First-principles data

the B-decorated (10-12)[1-210] symmetric tilt grain boundary in hcp Ru (1.46 solutes per nm² of boundary) was studied in DFT (r2SCAN) (remark: this method missed its lab check), where its strongest-binding-site segregation energy, relative to the most stable site in bulk Ru (negative if bound) equals -0.96 eV.